{"compound": "trigonal CW2", "space_group": "P-31m", "system": "Bi substituting for W (Bi_W)", "method": "optB86b-vdW on r2SCAN geometries", "remark": "not checked against measurements", "dissolution energy of Bi with elemental bulk Bi and W as reference states [eV]": 5.49}
{"compound": "GeSe2 in the amorphous state", "system": "one HCl molecule, at one cell's lowest site, centred 3.51 Å from the nearest atom of the undisturbed glass, closest contact H to Se 2.40 Å", "method": "r2SCAN+rVV10", "remark": "not checked against measurements; a learned potential made the glass", "incorporation energy relative to the isolated gas species (negative if bound) [eV]": -0.47, "ΔZPE of dissolution [eV]": 0.04}
{"compound": "Ti₃SiC₂ (titanium silicon carbide)", "space_group": "P6₃/mmc", "system": "Mn substitutional on C", "method": "RPBE on r2SCAN geometries", "remark": "not checked against measurements", "solution energy of Mn relative to bulk Mn and diamond [eV]": 5.03}
{"compound": "cubic W", "space_group": "Pm-3n", "system": "interstitial Si (Si_i)", "method": "r2SCAN", "remark": "not checked against measurements", "solution energy of Si relative to bulk Si [eV]": 5.31}
{"compound": "trigonal Al3Ni2", "space_group": "P-3m1", "system": "interstitial F (F_i), most stable site, F next to 2 Al, host Ni displaced off the lattice sites, F taken from F2 gas", "method": "RPBE on rescaled r2SCAN geometries", "remark": "not checked against measurements", "E_sol (no ZPE) [eV]": -2.14, "impurity solution energy after r2SCAN zero-point correction [eV]": -2.11}
{"compound": "an extra Zn atom in amorphous W39Si23N38", "system": "relaxed from the largest voids, mean over sites", "method": "r2SCAN", "remark": "not checked against measurements; a learned potential made the glass; an estimate, as the glass settled further at some sites; the glass settled further at some sites", "solution energy relative to bulk Zn [eV]": 0.18}
{"compound": "hexagonal Hf", "space_group": "P63/mmc", "system": "substitutional Mn atom (Mn_Hf)", "method": "optB86b-vdW on r2SCAN geometries", "remark": "not checked against measurements", "solution energy of Mn relative to bulk Mn [eV]": 0.73}
{"compound": "tetragonal N3Ta4", "space_group": "I4/mmm", "system": "interstitial Cr (Cr_i), vacancy-ordered rock-salt structure", "method": "r2SCAN", "remark": "not checked against measurements; the ideal crystal is unstable in this method", "solution energy of Cr relative to bulk Cr [eV]": 6.28}
{"compound": "Zn atom dissolved interstitially in amorphous GeO2", "system": "charge +1, Fermi level at mid-gap, mean over cells' lowest sites", "method": "DD-PBE0 on r2SCAN geometries", "remark": "not checked against measurements; a learned potential made the glass; charge or spin leaves the guest in some cells; an electronic state is unsure; this method may prefer other sites", "solution energy relative to a free Zn atom [eV]": -1.18}
{"compound": "hexagonal MoP", "space_group": "P-6m2", "system": "interstitial Re (Re_i)", "method": "r2SCAN", "remark": "not checked against measurements", "solution energy of Re relative to bulk Re [eV]": 7.49}
{"compound": "an extra Pd atom in amorphous Ni55W45", "system": "relaxed from the largest voids, mean over sites", "method": "r2SCAN", "remark": "not checked against measurements; a learned potential made the glass", "solution energy relative to bulk Pd [eV]": 0.08}
{"compound": "an extra Ni atom in amorphous Al2SiO5", "system": "charge +2, Fermi level at mid-gap, mean over cells' lowest sites", "method": "r2SCAN", "remark": "not checked against measurements; a learned potential made the glass", "solution energy relative to bulk Ni [eV]": 1.86, "solution energy relative to a free Ni atom [eV]": -2.73}